C₉H₁₆N₂O₄S (P2₁) was studied in hybrid DFT (HSE06), where its calculated lowest direct bandgap equals 6.33 eV and its calculated band gap with SOC equals 6.27 eV.
Within GW (G0W0 from r2SCAN), CdGa₄As₄S (R3m) is found to have a calculated lowest direct bandgap of 1.33 eV, a quasiparticle weight at the valence band maximum of 0.77, a quasi-particle pole strength at the conduction band bottom of 0.78, a calculated band gap with SOC of 1.22 eV and a calculated spin-orbit-corrected direct band-gap energy of 1.22 eV.
Ca₂BiHfO₆ (R3) was studied in hybrid DFT (HSE06), where its calculated lowest direct bandgap equals 1.21 eV and its calculated band gap with SOC equals 1.09 eV.
Within hybrid DFT (HSE06), Rb2PbCeO4 (P2/m) is found to have a calculated lowest direct bandgap of 2.86 eV, a calculated band gap with SOC of 2.62 eV and a calculated spin-orbit-corrected direct band-gap energy of 2.69 eV.
K₂AgCdBr₅ (Cmc2₁) was studied in hybrid DFT (HSE06), where its calculated lowest direct bandgap equals 3.42 eV and its calculated band gap with SOC equals 3.40 eV.
Within hybrid DFT (HSE06), Sr₂SnGeSe₄ (P2/m) is found to have a calculated lowest direct bandgap of 1.56 eV, a calculated band gap with SOC of 1.52 eV and a calculated spin-orbit-corrected direct band-gap energy of 1.52 eV.
FrPd2O3 (R-3m) was studied in hybrid DFT (HSE06), where its calculated lowest direct bandgap equals 2.18 eV, its calculated band gap with SOC equals 1.78 eV and its calculated spin-orbit-corrected direct band-gap energy equals 2.05 eV.
Within hybrid DFT (HSE06), GaSBr (Pmn2₁) is found to have a calculated lowest direct bandgap of 3.36 eV and a calculated band gap with SOC of 3.30 eV.